Computed values

* 1T-platinum disulfide in P-3m1: r2SCAN+D4 formation enthalpy -0.45 eV atom⁻¹; vs measured: formation enthalpy = -110.5 kJ/mol (298 K)
* Ba1 Pt1 Se1 in Cmcm: DFT-HSE06 formation enthalpy -1.34 eV atom⁻¹
* cadmium silicon arsenide (CdSiAs2) in P-42c: DFT-HSE06 formation enthalpy -0.13 eV atom⁻¹; vs measured: CdSiAs2 (I-42d): formation enthalpy = -74.5 kJ/mol
* Bi1 Cs2 Ga1 H2 in Imm2: DFT-r2SCAN r2SCAN electronic dielectric constant 6.36